Simulation summary

crystal & space group & system & functional & result \\
\hline
RbHgF3 & P63cm & - & HSE06 & formation energy from the elements -2.06 eV atom⁻¹ \\
SiS2 & I41/acd & (100) surface & r2SCAN & surface energy σ 0.54 J m⁻² \\